Q: What does HSE06 give for substitutional bismuth on the tellurium site (site 2 of 3) in Zn4STe3 in P3m1 (on 1 of 12 sublattice sites) (remark: doubtful)?
A: The calculated max. energy gap near E_F is 0.715 eV, the net magnetic moment of the simulation cell (spin only) is 0.000 μB and the maximum local spin moment is 0.000 μB.

Q: What does PBEsol give for Fe2Co2Al in R-3m?
A: The cell parameter a is 3.953 angstrom, the cell length c is 12.34 angstrom, the ρ_calc is 7.653 g/cm³, the avg. NN distance r_NN is 2.410 angstrom and the shortest interatomic distance d_min is 2.404 angstrom.

Q: What does WC give for neutral antisite palladium on the silicon sublattice in SrMgPdSi2 in I-4m2 (25-atom supercell)?
A: The density of states within about 0.4 eV of the Fermi energy is 0.394 states/eV per atom.

Q: What does HSE06 give for a RbAuC2(110) slab in P4/mmm (15.8 Å slab)?
A: The calculated minimum direct band gap is 2.967 eV.

Task: estimate the r2SCAN result for a Ni4Zn(10-11) slab in R-3m (4.3 Å slab).
Answer: calculated band gap E_g 0.00 eV

Task: estimate the HSE06 result for BaZnIn4 in Cmcm (remark: doubtful).
Answer: density of states within about 0.4 eV of the Fermi energy 0.318 states/eV per atom

Task: estimate the HSE06 result for a neutral vacant tantalum site in TaAgS2 in P63/mmc (32-atom host supercell, chemical potentials taken from the elemental phases) (remark: doubtful: it includes the strain energy of another functional's geometry).
Answer: defect formation enthalpy ΔH_f 5.10 eV

Task: estimate the HSE06 result for a (010)-oriented film of strontium tungstate (~12 Å thick, indexed on the ordered crystal's axes, outermost O replaced by Se).
Answer: E_vac − E_CBM 4.11 eV

Q: What does r²SCAN+rVV10 give for a Ti4RuFe3(110) slab in P4/mmm (4.2 Å slab)?
A: The surface energy per unit area is 3.02 J/m2.

Task: estimate the HSEsol result for CaLaNiCu in Amm2.
Answer: calculated band gap E_g 0.00 eV

Task: estimate the SOGGA result for the (110) surface of Tl2Cu2SnSe4 in Fmm2 (12.0 Å film) (remark: doubtful: it includes the strain energy of another functional's geometry).
Answer: surface energy per unit area 0.19 J/m2

Task: estimate the HSE06 result for a (110)-oriented film of Cs2TlVF6 (approx. thickness 13 Å, Cl instead of the outermost F).
Answer: E_vac − E_CBM 3.53 eV